First-principles data

SCAN+rVV10 gives TaNb2S6H3 (Cm) (on the lattice of TaNb2Se6H3) a calculated band gap of 1.8 eV.
DFT (PBEsol) predicts that ZnTe (+2.4% [110] uniaxial strain) has a calculated band gap of 1.1 eV. In experiments on unstrained ZnTe (sphalerite, F-43m), the band gap is 2.2 eV.